{"formula": "hexagonal BN", "case": "C substituting for B (C_B), net spin 1 μB at charge 0 and 0 μB at charge -1", "xc": "DD-r2SCAN + one-dimensional multiphonon theory with HSE06 coupling", "remark": "near or past the s-wave limit, so it only shows fast capture; such values missed their lab check badly, and real capture can be far faster", "electron capture cross-section σ_n at 300 K via direct multiphonon emission, defect charge q = 0 before capture [cm²]": 1e-13}